formula, symmetry, case, theory, remark, top zone-centre optical mode [cm^-1]
VPtGe, P21/m, +1.5% biaxial strain in the (100) plane, PBEsol, without LO-TO splitting, 299